First-principles data

We ran HSE06 on ordered Zn0.5Hg0.5Se0.25S0.75 [P1, no. 1] and found that its lowest zone-center optical phonon frequency (negative if imaginary) is 26.66 cm^-1.

When intermetallic ZrPtNi4 [F-43m, no. 216] is calculated with EAM (force field), the lowest zone-center optical phonon frequency (negative if imaginary) is 98.75 cm^-1.

We ran PBEsol on In2TaAlB8 (indium tantalum aluminum boride) [P6/mmm, no. 191] and found that its lowest zone-center optical phonon frequency (negative if imaginary) is -57.34 cm^-1.

We ran LDA on β1-Cu3Al [Fm-3m, no. 225] (+1% (111) biaxial strain) and found that its lowest zone-center optical phonon frequency (negative if imaginary) is 163.7 cm^-1.